First-principles data

monoclinic barium strontium calcium oxide (Ba<sub>4</sub>SrCaO<sub>6</sub>) (space group No. 12) by TPSS (remark: doubtful: it includes the strain energy of another functional's geometry) → E<sub>mix</sub> (ref. Ba<sub>2</sub>SrO<sub>3</sub> and Ba<sub>2</sub>CaO<sub>3</sub>, both Immm) 2.570 meV atom⁻¹